First-principles data

Crystal  Symmetry  Theory  Electron occupation of the 5d subshell per lanthanum atom  Occupied La 5d band center relative to the Fermi level [eV]  Electron occupation of the 4f subshell per lanthanum atom  Occupied La 4f band center relative to the Fermi level [eV]  Electron occupation of the 5d subshell per platinum atom  Occupied Pt 5d band center relative to the Fermi level [eV]
LaPt4Si12  Im-3  DFT-r2SCAN  2.2  -3.07  0.2  -1.49  8.9  -4.27